Computed values

## low-density amorphous structure of InGaZnO₄ at 5.24 grams per cubic centimetre, Zn atom (neighbours O at 1.93, 1.95 and 2.03 Å; H at 1.85 Å; nearest metal In at 2.96 Å; 1.85 Å from the defect) at an O vacancy holding one H (charge +1; as H on metal; the missing O was bonded to 1 In and 2 Zn; nearest metals In at 1.9 Å, Zn at 2.2 Å, Zn at 2.3 Å, Zn at 3.3 Å and In at 4.1 Å)
r2SCAN ΔSCF results
remark: not checked against measurements; a learned potential made the glass; includes a lasting rearrangement of the glass; without the cell's charged background, about 0.2 eV higher per unit of positive charge
Zn 2p binding energy relative to the average for zinc in the defect-free film: 0.16 eV